Calculated properties

formula & case & method & remark & quadrupole coupling C_Q of ¹¹⁵In [MHz] & field-gradient asymmetry η \\
\hline
InGaZnO4 quenched into the amorphous state at 270 K ps⁻¹ & In atom (bonded to 5 O and 1 H; to 6 O without the defect; 2.05 Å from the defect) at an O vacancy holding two H (charge +2; as one H on metal and a hydroxyl; the missing O was bonded to 1 In, 1 Ga and 2 Zn; nearest metals Ga at 1.8 Å, In at 2.1 Å, Zn at 2.4 Å, Zn at 2.5 Å and In at 3.5 Å) & DFT (r2SCAN) & such values missed their lab check, which had only other elements; a learned potential made the glass & -81 & 0.86 \\